Within PET-OMat-S (machine-learned potential), FePtNi6 (Cmcm) is found to have an enthalpy of formation of -0.07 eV atom⁻¹. AlCu (P-1) was studied in DFT-LDA (remark: doubtful: it includes the strain energy of another functional's geometry), where its enthalpy of formation equals -0.24 eV atom⁻¹. When AlCu (η2, C2/m) is measured, the formation enthalpy is -39.9 kJ/mol. Pb2Ge2SSe7 (Cm) was studied in r²SCAN+rVV10 (remark: doubtful: it includes the strain energy of another functional's geometry), where its enthalpy of formation equals -0.21 eV atom⁻¹. TcO2 (P42/mnm) was studied in GGA-PBEsol, where its enthalpy of formation equals -1.52 eV atom⁻¹. Experiment gives TcO2 (P21/c) a formation enthalpy of -433.3 kJ/mol, or -1.497 eV/atom (298 K).